DFT results

[TASK] interstitial O near the interface of amorphous Al2O3 on β-Ga2O3(-201), 3.1 Å into the amorphous Al2O3 from interface 1, bonded to 2 Al + 1 O at charge +2, bonded to 3 Al at charge -2 (remark: one site in one model; a metastable level in HSE06; its depth differs with its charge; the same calculation in HSE06 missed its lab check): (0/-1) CTL referenced to the VBM of β-Ga2O3 = 2.25 eV, (-1/-2) CTL referenced to the VBM of β-Ga2O3 = 2.17 eV